Crystal; Symmetry; Method; Result
LaRhAuSi2; I-4m2; r2SCAN; "electric field gradient (EFG) V_zz at lanthanum nuclei -0.56 ×10²¹ V/m²; modulus of the lanthanum nuclear quadrupole coupling e²Qq/h 2.78 MHz; highest NQR transition frequency for La 0.596 MHz"
Ca₃Pt₂Ge₄; C2/m; r2SCAN; "electric field gradient (EFG) V_zz at platinum nuclei 18.0 ×10²¹ V/m²; asymmetry parameter of the electric field gradient at Pt 0.17"
PrPt4B; P6/mmm; r2SCAN; "electric field gradient (EFG) V_zz at boron nuclei -0.34 ×10²¹ V/m²; modulus of the boron nuclear quadrupole coupling e²Qq/h 0.338 MHz; highest NQR transition frequency for B 0.169 MHz"
Hf8MoPt2; C2/m; r2SCAN; "electric field gradient (EFG) V_zz at platinum nuclei 15.9 ×10²¹ V/m²; asymmetry parameter of the electric field gradient at Pt 0.14"
CsAu(SeO₄)₂; C2/m; r2SCAN; "electric field gradient (EFG) V_zz at gold nuclei -5.02 ×10²¹ V/m²; asymmetry parameter of the electric field gradient at Au 0.03"
NbNiPt2; Pmmn; r2SCAN; "electric field gradient (EFG) V_zz at platinum nuclei -5.38 ×10²¹ V/m²; asymmetry parameter of the electric field gradient at Pt 0.44"
Mg₂Ir₂B; Cmmm; r2SCAN; "electric field gradient (EFG) V_zz at iridium nuclei 22.4 ×10²¹ V/m²; asymmetry parameter of the electric field gradient at Ir 0.78"
GdPt₃; Pm3̄m; r2SCAN; "electric field gradient (EFG) V_zz at platinum nuclei -10.8 ×10²¹ V/m²; asymmetry parameter of the electric field gradient at Pt 0.00"
FePd₃Pt₄; I4/mmm; r2SCAN; "electric field gradient (EFG) V_zz at platinum nuclei -2.19 ×10²¹ V/m²; asymmetry parameter of the electric field gradient at Pt 0.91"
CuAuSi; Fmmm; r2SCAN; "electric field gradient (EFG) V_zz at gold nuclei 27.0 ×10²¹ V/m²; asymmetry parameter of the electric field gradient at Au 0.17"
Rb₂HgI₄; P2₁/m; r2SCAN+rVV10; "electric field gradient (EFG) V_zz at mercury nuclei 4.01 ×10²¹ V/m²; asymmetry parameter of the electric field gradient at Hg 0.32; modulus of the mercury nuclear quadrupole coupling e²Qq/h 37.5 MHz; highest NQR transition frequency for Hg 19.1 MHz"
La₂PtZn₃Al₄; P4̄m2; r2SCAN; "electric field gradient (EFG) V_zz at platinum nuclei -13.2 ×10²¹ V/m²; asymmetry parameter of the electric field gradient at Pt 0.00"
Mo2IrB2; Pnnm; r2SCAN; "electric field gradient (EFG) V_zz at iridium nuclei -4.11 ×10²¹ V/m²; asymmetry parameter of the electric field gradient at Ir 0.07; modulus of the iridium nuclear quadrupole coupling e²Qq/h 81.2 MHz; highest NQR transition frequency for Ir 40.6 MHz"
KYHgCl6; P-31c; r2SCAN+rVV10; electric field gradient (EFG) V_zz at yttrium nuclei -0.02 ×10²¹ V/m²
IrCuZn₂; I4/mmm; r2SCAN; "electric field gradient (EFG) V_zz at iridium nuclei 11.2 ×10²¹ V/m²; asymmetry parameter of the electric field gradient at Ir 0.00; modulus of the iridium nuclear quadrupole coupling e²Qq/h 221 MHz; highest NQR transition frequency for Ir 111 MHz"
mercury(II) hydroxide fluoride; P2₁2₁2₁; r2SCAN; "electric field gradient (EFG) V_zz at mercury nuclei -42.2 ×10²¹ V/m²; asymmetry parameter of the electric field gradient at Hg 0.20; modulus of the mercury nuclear quadrupole coupling e²Qq/h 394 MHz; highest NQR transition frequency for Hg 199 MHz"
FePt₉In₂; P4/mmm; r2SCAN; electric field gradient (EFG) V_zz at iron nuclei 0.24 ×10²¹ V/m²
Pd₆PtAu₃; Pbam; r2SCAN; "electric field gradient (EFG) V_zz at platinum nuclei -5.07 ×10²¹ V/m²; asymmetry parameter of the electric field gradient at Pt 0.43"
CaY₂Ga₂; P4/mbm; r2SCAN; "electric field gradient (EFG) V_zz at calcium nuclei 3.47 ×10²¹ V/m²; asymmetry parameter of the electric field gradient at Ca 0.00; modulus of the calcium nuclear quadrupole coupling e²Qq/h 3.42 MHz; highest NQR transition frequency for Ca 0.733 MHz; asymmetry parameter of the electric field gradient at Y 0.23"
KIrZnH₆; P312; r2SCAN; "electric field gradient (EFG) V_zz at iridium nuclei 3.62 ×10²¹ V/m²; asymmetry parameter of the electric field gradient at Ir 0.00"
K₂AuH; Cmcm; r2SCAN+rVV10; "electric field gradient (EFG) V_zz at gold nuclei 19.4 ×10²¹ V/m²; asymmetry parameter of the electric field gradient at Au 0.09; modulus of the gold nuclear quadrupole coupling e²Qq/h 257 MHz; highest NQR transition frequency for Au 128 MHz"
PtCu₂Ga₂; C2/m; r2SCAN; "electric field gradient (EFG) V_zz at platinum nuclei -8.78 ×10²¹ V/m²; asymmetry parameter of the electric field gradient at Pt 0.56"
La₃Mg₃Pt₂Cu; P6̄2m; r2SCAN; "electric field gradient (EFG) V_zz at platinum nuclei 27.2 ×10²¹ V/m²; asymmetry parameter of the electric field gradient at Pt 0.00"
Hf₃Au₂Ga₄; C2/m; r2SCAN; "electric field gradient (EFG) V_zz at gold nuclei 10.8 ×10²¹ V/m²; asymmetry parameter of the electric field gradient at Au 0.11; modulus of the gold nuclear quadrupole coupling e²Qq/h 142 MHz; highest NQR transition frequency for Au 71.4 MHz"
SrCaPdPt; Amm2; r2SCAN; "electric field gradient (EFG) V_zz at platinum nuclei -15.2 ×10²¹ V/m²; asymmetry parameter of the electric field gradient at Pt 0.96"
La₈IrGa₂; C2/m; r2SCAN; "electric field gradient (EFG) V_zz at iridium nuclei -9.98 ×10²¹ V/m²; asymmetry parameter of the electric field gradient at Ir 0.03; modulus of the iridium nuclear quadrupole coupling e²Qq/h 197 MHz; highest NQR transition frequency for Ir 98.5 MHz"
Pd₃Au₂Zn; Cmmm; r2SCAN; "electric field gradient (EFG) V_zz at gold nuclei -2.30 ×10²¹ V/m²; asymmetry parameter of the electric field gradient at Au 0.85; modulus of the gold nuclear quadrupole coupling e²Qq/h 30.4 MHz; highest NQR transition frequency for Au 16.9 MHz"
Ba₈PtAgAu₂; P2/m; r2SCAN; "electric field gradient (EFG) V_zz at platinum nuclei -3.88 ×10²¹ V/m²; asymmetry parameter of the electric field gradient at Pt 0.75; electric field gradient (EFG) V_zz at gold nuclei 4.86 ×10²¹ V/m²; asymmetry parameter of the electric field gradient at Au 0.89"
HgZnS₂; R3m; r2SCAN; "electric field gradient (EFG) V_zz at mercury nuclei -5.75 ×10²¹ V/m²; asymmetry parameter of the electric field gradient at Hg 0.00; modulus of the mercury nuclear quadrupole coupling e²Qq/h 53.8 MHz; highest NQR transition frequency for Hg 26.9 MHz"
Sr₈ZnGa₂; C2/m; r2SCAN; "electric field gradient (EFG) V_zz at zinc nuclei 1.72 ×10²¹ V/m²; modulus of the zinc nuclear quadrupole coupling e²Qq/h 5.06 MHz; highest NQR transition frequency for Zn 1.35 MHz"
AgAuS₃; P2₁/c; r2SCAN; "electric field gradient (EFG) V_zz at gold nuclei -49.2 ×10²¹ V/m²; asymmetry parameter of the electric field gradient at Au 0.17; modulus of the gold nuclear quadrupole coupling e²Qq/h 650 MHz; highest NQR transition frequency for Au 327 MHz"
Sr₂SnIrO₆; P2₁/c; r2SCAN; "electric field gradient (EFG) V_zz at iridium nuclei -28.3 ×10²¹ V/m²; asymmetry parameter of the electric field gradient at Ir 0.33; modulus of the iridium nuclear quadrupole coupling e²Qq/h 559 MHz; highest NQR transition frequency for Ir 285 MHz"